Crystal	System	Functional	Remark	Result
H atom transfer from adsorbed CH$_3$C to the Si-terminated C54-TiSi$_2$(111) surface, leaving CH$_2$C*	-	rev-vdW-DF2	not checked against measurements	ΔE$_{rxn}$ (species adsorbed separately) 0.21 eV
OH-terminated amorphous InGaZnO$_4$ (6.9 OH nm⁻²)	reaction OH* + BuSH → SBu* + H2O (BuSH = butanethiol), in-plane cell area 1.16 nm²	ωB97M-V//r2SCAN+rVV10	not checked against measurements; one patch of a glass that a learned potential made; the slab has a lower form	reaction energy from the separated reactants to the adsorbed products -0.67 eV; overall energy change of reaction from isolated reactants to isolated products -0.40 eV; energy cost of desorbing the volatile by-product 0.28 eV